Task: estimate the r²SCAN result for Fr2SrNb2O7 in C2/m.
Answer: minimum niobium–oxygen bond distance d_min 1.85 Å, minimum strontium–oxygen bond distance d_min 2.76 Å and minimum francium–oxygen bond distance d_min 2.94 Å

Q: What does r²SCAN shifted to the HSE06 gap + spin-orbit coupling give for K2PbZr3O8 in R3m?
A: The lowest photon energy with direct absorption coefficient α_dir ≥ 1 μm⁻¹ is 4.79 eV, the calculated absorption onset relative to the band gap is 0.13 eV, the lowest photon energy with direct absorption coefficient α_dir ≥ 10 μm⁻¹ is 4.91 eV, the α_direct at λ = 589 nm is 0.00 per μm and the ideal solar conversion efficiency of a 0.5 micron thick PV cell without phonon-assisted absorption is 0.0 %.